Simulation summary

When Au4Ti4N3 (P-6m2, #187) is calculated with r2SCAN, the crystal density is 11.76 g/cm³, the decomposition energy (negative if stable) is 38 meV atom⁻¹, the cohesion energy is 5.41 eV atom⁻¹ and the density of states at the Fermi level is 0.36 per eV per atom.
We ran r2SCAN on Ga3Ir4Ge4 (R-3m, #166) and found that its cell volume per atom is 16.6 Å^3/atom.
We ran r2SCAN on Ca4Ba3H12BrCl (1 0 7) (I4mm, #107) and found that its surface energy σ is 0.35 J/m^2.
When Zn2Cu2Os5H (P-3m1, #164) is calculated with r2SCAN, the crystal density is 15.68 g/cm³, the decomposition energy (negative if stable) is 74 meV atom⁻¹, the cohesion energy is 5.34 eV atom⁻¹ and the density of states at the Fermi level is 0.41 per eV per atom.